The band of the O-H stretch of OH bonded to Zr (the 3rd highest in wavenumber of 3 such; one mode per cell) at the reacting site before the step Zr-O-H* + HfCl4 → Zr-O-HfCl3* + HCl (earlier: ZrCl4 binds at O-H and loses Cl as HCl, then H2O replaces the grafted group's Cl with OH, releasing HCl (three times)) on (101) surface of α-cristobalite SiO2 with 4.9 Q³ silanols/nm² (1.6 nm² cell) was studied in PBEsol (remark: such values missed their lab check in r2SCAN+rVV10), where its harmonic wavenumber equals 3705 cm-1.